Computed values

crystal  symmetry  case  method  slip vector magnitude [Å]
CuPd  Pm-3m, No. 221  slip on (100) with slip vector [001]  DFT (r2SCAN)  2.980
MoC  P-6m2, No. 187  slip on (01-10) with slip vector [0001]  DFT (r2SCAN)  2.817
ZnTe  F-43m  slip by 1/2[1-10] on (110)  DFT (r2SCAN)  4.324
Zr  P63/mmc  slip by 1/3[1-100] on (0001), under 3% compressive strain along the plane's normal, counting the work against that constant stress  DFT (r2SCAN)  1.873
InP  F-43m, No. 216  glide on (111) with slip vector 1/2[1-10], in the glide set  DFT (r2SCAN)  4.177
Rh  Fm-3m, No. 225  glide on (111) with slip vector 1/6[11-2], under 3% tensile strain along the plane's normal, counting the work against that constant stress  DFT (r2SCAN)  1.552
CuBe  Pm-3m, No. 221  glide on (112) with slip vector 1/2[11-1]  DFT (r2SCAN)  2.315
W  Im-3m, No. 229  glide on (110) with slip vector 1/2[1-11], under 3% tensile strain along the plane's normal, counting the work against that constant stress  DFT (r2SCAN)  2.744